DFT results

- AuAl₂ (purple plague) (Fm3̄m), Auᵢ, lowest-energy non-dumbbell interstitial found, in an open site: r2SCAN + dilute-defect thermodynamics with r2SCAN vibrations (remark: not checked against measurements) log₁₀ of the thermal-equilibrium defect concentration per lattice site at 400 °C at exact stoichiometry -11.6, log10 of the equilibrium defect site fraction (per lattice site) at 400 °C, 0.2 at.% Al excess -16.5, log10 of the equilibrium defect site fraction (per lattice site) at 400 °C, 0.2 at.% Au excess -6.6
- Al3Hf (I4/mmm), Hf on Al's site, site of multiplicity 2 and symmetry 4/mmm, D022 structure: PBEsol + dilute-defect thermodynamics with r2SCAN vibrations (remark: not checked against measurements) log₁₀ of the thermal-equilibrium defect concentration per lattice site at 400 °C at exact stoichiometry -8.8, log10 of the equilibrium defect site fraction (per lattice site) at 400 °C, 0.2 at.% Al excess -19.0, log10 of the equilibrium defect site fraction (per lattice site) at 400 °C, 0.2 at.% Hf excess -2.7